{"formula": "m-hafnium dioxide", "case": "V_O–Sn_Hf complex, on the O site with 3 Hf neighbours at a mean 2.08 Å, net spin 0 μB at charge +2 and 1 μB at charge +1, in a metastable form at charge +1", "xc": "DD-r²SCAN + one-dimensional multiphonon theory with HSE06 coupling", "remark": "one charge is never the lowest (negative U); from an extrapolated curve; near or past the s-wave limit, so it only shows fast capture; such values missed their lab check badly, and real capture can be far faster", "σn(T = 300 K) for direct multiphonon capture of an electron at a defect of charge +2 [cm²]": 2.4e-16}
{"formula": "alpha-quartz silicon(IV) oxide", "case": "C_i center, net spin 1 μB at charge +1 and 0 μB at charge 0", "xc": "HISS + one-dimensional multiphonon theory with HSE06 coupling", "remark": "one charge is never the lowest (negative U); the same atoms are lower as another defect; such values missed their lab check badly, and real capture can be far faster", "hole trapping cross-section at 300 K, direct multiphonon mechanism, trap charge 0 before capture [cm²]": 1e-21}
{"formula": "zinc-blende indium monophosphide", "case": "Ga_P center, net spin 2 μB at charge 0 and 1 μB at charge -1", "xc": "HSE06 + one-dimensional multiphonon theory", "remark": "the spin is unsure; the carrier changes its orbital on the way; from an extrapolated curve; other routes probably dominate; such values missed their lab check badly, and real capture can be far faster", "hole trapping cross-section at 300 K, direct multiphonon mechanism, trap charge -1 before capture [cm²]": 2.1e-18, "hole trapping cross-section at 150 K, direct multiphonon mechanism, trap charge -1 before capture [cm²]": 2.4e-20, "hole trapping cross-section at 450 K, direct multiphonon mechanism, trap charge -1 before capture [cm²]": 3e-17, "direct multiphonon hole capture coefficient at 300 K for the defect in charge state -1 [cm³/s]": 3e-11, "Ea(σp) near 300 K, q = -1 before capture [eV]": 0.18}
{"formula": "indium gallium zinc oxide", "sg": "P2/m", "case": "Pt_Ga center, with its cations ordered, net spin 1 μB at charge 0 and 0 μB at charge -1", "xc": "HISS + one-dimensional multiphonon theory with HSE06 coupling", "remark": "such values missed their lab check badly, and real capture can be far faster", "σn(T = 300 K) for direct multiphonon capture of an electron at a defect of charge 0 [cm²]": 1.8e-14}
{"formula": "β-Ga2O3", "sg": "C2/m", "case": "Hg on Ga's site, on the Ga site with 6 O neighbours at a mean 2.00 Å, net spin 1 μB at charge 0 and 0 μB at charge -1", "xc": "DD-r²SCAN + one-dimensional multiphonon theory with HSE06 coupling", "remark": "the host also self-traps holes; from an extrapolated curve; other routes probably dominate; near or past the s-wave limit, so it only shows fast capture; such values missed their lab check badly, and real capture can be far faster", "hole trapping cross-section at 300 K, direct multiphonon mechanism, trap charge -1 before capture [cm²]": 3.5e-18}
{"formula": "m-zirconium oxide", "case": "S_O center, on the O site with 3 Zr neighbours at a mean 2.09 Å, net spin 1 μB at charge +1 and 0 μB at charge 0", "xc": "HSE06 + one-dimensional multiphonon theory", "remark": "it has rearranged away from the named sites; one charge is never the lowest (negative U); other routes probably dominate; depends on where the coupling is taken; such values missed their lab check badly, and real capture can be far faster", "σn(T = 300 K) for direct multiphonon capture of an electron at a defect of charge +1 [cm²]": 3.5e-21, "σn(T = 150 K) for direct multiphonon capture of an electron at a defect of charge +1 [cm²]": 1.3e-22, "σn(T = 450 K) for direct multiphonon capture of an electron at a defect of charge +1 [cm²]": 7.5e-20, "electron capture coefficient Cn at 300 K by direct multiphonon capture, initial charge state +1 [cm³/s]": 2.3e-14, "activation energy of the electron capture cross-section near 300 K, charge state +1 [eV]": 0.18}
{"formula": "wurtzite zinc monoxide", "case": "Li_Zn center, net spin 1 μB at charge 0 and 0 μB at charge -1", "xc": "HSE06 + one-dimensional multiphonon theory", "remark": "this level is far from its measurements; such values missed their lab check badly, and real capture can be far faster", "σn(T = 300 K) for direct multiphonon capture of an electron at a defect of charge 0 [cm²]": 2.8e-21, "σn(T = 150 K) for direct multiphonon capture of an electron at a defect of charge 0 [cm²]": 5.9e-23, "σn(T = 450 K) for direct multiphonon capture of an electron at a defect of charge 0 [cm²]": 3.5e-20, "electron capture coefficient Cn at 300 K by direct multiphonon capture, initial charge state 0 [cm³/s]": 6.5e-14, "activation energy of the electron capture cross-section near 300 K, charge state 0 [eV]": 0.17}
{"formula": "alpha-aluminium oxide", "case": "Br_O center, net spin 1 μB at charge 0 and 0 μB at charge -1", "xc": "r²SCAN + one-dimensional multiphonon theory with HSE06 coupling", "remark": "one charge is never the lowest (negative U); near or past the s-wave limit, so it only shows fast capture; such values missed their lab check badly, and real capture can be far faster", "σn(T = 300 K) for direct multiphonon capture of an electron at a defect of charge 0 [cm²]": 1.2e-15}
{"formula": "beta-trisilicon tetranitride", "sg": "P63/m", "case": "Pb_Si center, net spin 0 μB at charge 0 and 1 μB at charge -1", "xc": "HISS + one-dimensional multiphonon theory with HSE06 coupling", "remark": "one charge is never the lowest (negative U); such values missed their lab check badly, and real capture can be far faster", "σn(T = 300 K) for direct multiphonon capture of an electron at a defect of charge 0 [cm²]": 2.8e-18}
{"formula": "zinc-blende gallium monoarsenide", "case": "As_Ga center, net spin 0 μB at charge +2 and 1 μB at charge +1", "xc": "DD-r²SCAN + one-dimensional multiphonon theory with HSE06 coupling", "remark": "other routes probably dominate; depends on where the coupling is taken; such values missed their lab check badly, and real capture can be far faster", "hole trapping cross-section at 300 K, direct multiphonon mechanism, trap charge +1 before capture [cm²]": 4.7e-19}
{"formula": "diamond cubic elemental silicon", "case": "Rh_Si center, net spin 1 μB at charge 0 and 0 μB at charge -1", "xc": "HSE06 + one-dimensional multiphonon theory", "remark": "from an extrapolated curve; such values missed their lab check badly, and real capture can be far faster", "σn(T = 300 K) for direct multiphonon capture of an electron at a defect of charge 0 [cm²]": 2.3e-15, "σn(T = 150 K) for direct multiphonon capture of an electron at a defect of charge 0 [cm²]": 3.4e-15, "σn(T = 450 K) for direct multiphonon capture of an electron at a defect of charge 0 [cm²]": 1.7e-15, "electron capture coefficient Cn at 300 K by direct multiphonon capture, initial charge state 0 [cm³/s]": 4.8e-08, "activation energy of the electron capture cross-section near 300 K, charge state 0 [eV]": -0.02}
{"formula": "zinc-blende carborundum", "case": "V_Si center, net spin 1 μB at charge +1 and 0 μB at charge 0", "xc": "HSE06 + one-dimensional multiphonon theory", "remark": "the same atoms are lower as another defect; may be a broken-symmetry spin state; the spin is unsure; such values missed their lab check badly, and real capture can be far faster", "hole trapping cross-section at 300 K, direct multiphonon mechanism, trap charge 0 before capture [cm²]": 1.3e-14, "hole trapping cross-section at 150 K, direct multiphonon mechanism, trap charge 0 before capture [cm²]": 1.9e-14, "hole trapping cross-section at 450 K, direct multiphonon mechanism, trap charge 0 before capture [cm²]": 9.5e-15, "direct multiphonon hole capture coefficient at 300 K for the defect in charge state 0 [cm³/s]": 1.1e-07, "Ea(σp) near 300 K, q = 0 before capture [eV]": -0.02}
{"formula": "bixbyite indium sesquioxide", "case": "Fe_In center, on the In site with 6 O neighbours at a mean 2.19 Å, net spin 4 μB at charge +1 and 5 μB at charge 0", "xc": "HISS + one-dimensional multiphonon theory with HSE06 coupling", "remark": "other routes probably dominate; such values missed their lab check badly, and real capture can be far faster", "σn(T = 300 K) for direct multiphonon capture of an electron at a defect of charge +1 [cm²]": 1.7e-23}
{"formula": "zinc-blende SiGe", "case": "Ge_i center, an ordered alloy, net spin 1 μB at charge +1 and 0 μB at charge 0, in a metastable form at charge +1", "xc": "HSE06 + one-dimensional multiphonon theory", "remark": "one charge is never the lowest (negative U); the same atoms are lower as another defect; one vibration describes it poorly; from an extrapolated curve; other routes probably dominate; such values missed their lab check badly, and real capture can be far faster", "σn(T = 300 K) for direct multiphonon capture of an electron at a defect of charge +1 [cm²]": 3.7e-19, "σn(T = 150 K) for direct multiphonon capture of an electron at a defect of charge +1 [cm²]": 2.4e-22, "σn(T = 450 K) for direct multiphonon capture of an electron at a defect of charge +1 [cm²]": 1.2e-17, "electron capture coefficient Cn at 300 K by direct multiphonon capture, initial charge state +1 [cm³/s]": 7.6e-12, "activation energy of the electron capture cross-section near 300 K, charge state +1 [eV]": 0.25}
{"formula": "wurtzite gallium mononitride", "sg": "P63mc", "case": "Ge_N center, net spin 1 μB at charge 0 and 0 μB at charge -1", "xc": "HISS + one-dimensional multiphonon theory with HSE06 coupling", "remark": "other routes probably dominate; such values missed their lab check badly, and real capture can be far faster", "σn(T = 300 K) for direct multiphonon capture of an electron at a defect of charge 0 [cm²]": 2.6e-24}
{"formula": "rutile TiO2", "sg": "P42/mnm", "case": "Ag on Ti's site, net spin 1 μB at charge -2 and 0 μB at charge -3", "xc": "DD-r²SCAN + one-dimensional multiphonon theory with HSE06 coupling", "remark": "depends on the cell's size; such values missed their lab check badly, and real capture can be far faster", "σn(T = 300 K) for direct multiphonon capture of an electron at a defect of charge -2 [cm²]": 1.6e-17}
{"formula": "diamond-cubic germanium", "case": "H_i–C_Ge complex, net spin 1 μB at charge 0 and 0 μB at charge -1, in a metastable form at charge -1", "xc": "r²SCAN + one-dimensional multiphonon theory with HSE06 coupling", "remark": "such values missed their lab check badly, and real capture can be far faster", "σn(T = 300 K) for direct multiphonon capture of an electron at a defect of charge 0 [cm²]": 1.1e-14}
{"formula": "CuAu-I ordered InGaAs2", "sg": "P-4m2", "case": "Ir on Ga's site, net spin 0 μB at charge +2 and 1 μB at charge +1", "xc": "DD-r²SCAN + one-dimensional multiphonon theory with HSE06 coupling", "remark": "from an extrapolated curve; other routes probably dominate; such values missed their lab check badly, and real capture can be far faster", "σn(T = 300 K) for direct multiphonon capture of an electron at a defect of charge +2 [cm²]": 4.4e-21}
{"formula": "hafnium zirconate", "sg": "Pc", "case": "W_Hf center, net spin 0 μB at charge +2 and 1 μB at charge +1", "xc": "DD-r²SCAN + one-dimensional multiphonon theory with HSE06 coupling", "remark": "from an extrapolated curve; other routes probably dominate; such values missed their lab check badly, and real capture can be far faster", "σn(T = 300 K) for direct multiphonon capture of an electron at a defect of charge +2 [cm²]": 6.4e-24}
{"formula": "zinc-blende ZnS", "sg": "F-43m", "case": "Sn on Zn's site, net spin 0 μB at charge +2 and 1 μB at charge +1", "xc": "HSE06 + one-dimensional multiphonon theory", "remark": "from an extrapolated curve; other routes probably dominate; such values missed their lab check badly, and real capture can be far faster", "σn(T = 300 K) for direct multiphonon capture of an electron at a defect of charge +2 [cm²]": 2.9e-17, "σn(T = 150 K) for direct multiphonon capture of an electron at a defect of charge +2 [cm²]": 3.3e-18, "σn(T = 450 K) for direct multiphonon capture of an electron at a defect of charge +2 [cm²]": 1.9e-16, "electron capture coefficient Cn at 300 K by direct multiphonon capture, initial charge state +2 [cm³/s]": 7.6e-10, "activation energy of the electron capture cross-section near 300 K, charge state +2 [eV]": 0.11}
{"formula": "Si2N2O", "sg": "Cmc21", "case": "vacancy of N, net spin 1 μB at charge 0 and 0 μB at charge -1", "xc": "HSE06 + one-dimensional multiphonon theory", "remark": "the same atoms are lower as another defect; other routes probably dominate; such values missed their lab check badly, and real capture can be far faster", "hole trapping cross-section at 300 K, direct multiphonon mechanism, trap charge -1 before capture [cm²]": 4.9e-22, "hole trapping cross-section at 150 K, direct multiphonon mechanism, trap charge -1 before capture [cm²]": 2.9e-22, "hole trapping cross-section at 450 K, direct multiphonon mechanism, trap charge -1 before capture [cm²]": 1.8e-21, "direct multiphonon hole capture coefficient at 300 K for the defect in charge state -1 [cm³/s]": 3.8e-15, "Ea(σp) near 300 K, q = -1 before capture [eV]": 0.06}